Calculated properties

With r²SCAN with HSE06 band edges, we obtain for the point defect Sn$_\text{In}$ in tetragonal InAlP$_2$ (P$\bar{4}$m2, tetragonal) (under the most favourable growth conditions for the dopant, Δμ_Sn = 0 eV and Δμ_In = -0.65 eV relative to the elemental phases) (remark: not checked against measurements) a defect formation energy at the valence band maximum (q = +1) of -0.99 eV, a defect formation energy at the valence band maximum (q = -1) of 3.28 eV and a defect formation energy with E$_F$ halfway between the VBM and CBM of 0.14 eV.